Calculated properties

compound, space group, method, remark, result, observed
Co-Pd-Ni compound Co2PdNi4, I4mm, hybrid DFT (HSE06), doubtful: it includes the strain energy of another functional's geometry, formation energy -0.07 eV atom⁻¹, -
Fe-Pt compound Fe3Pt, P4/mmm, PBEsol+SOC, -, mean density of states in a window of roughly ±0.2 eV centred on E_F 0.945 states/eV per atom; largest atomic spin magnetic moment 2.783 μ_B; highest atom-resolved orbital moment m_L in absolute value 0.098 μ_B; total-energy difference E − E_P2/m -19.26 meV/atom, "Fe3Pt (Cu3Au type, Pm-3m): ordered moment = 2.7 μB (for Fe, 4.2 K, atomically ordered)"